crystal, symmetry, method, θ_D from the mean sound velocity [K]
V-Pd compound VPd, P4/mmm, DFT-HSE06, 451.3
Rb4HFBr2, P2/m, DFT-HSE06, 153.4